## alpha-cristobalite SiO2 (101) surface, single silanol coverage 4.9 /nm², reaction O-H* + SiMe2(NMe2)2 → O-SiMe2(NMe2)* + HNMe2 (first ligand exchange), A = 1.63 nm² per surface cell
ωB97M-V//r²SCAN+rVV10 results
remark: not checked against measurements; includes a rearrangement after desorption; the by-product is still bonded
desorption energy of the gaseous product: -0.47 eV